Computed values

[SCAN] La2O7TaY (space group Cmmm, no. 65), at p = 2.5 GPa: cell volume per atom = 14.3 Å³/atom
[GLLB-SC] ferroelectric LiTaO3 (space group R3c), +2.4% biaxial strain in the (0001) plane, other dimensions held: calculated band gap = 6.14 eV [experiment: unstrained LiTaO3 (R3c): band gap = 4.7 eV]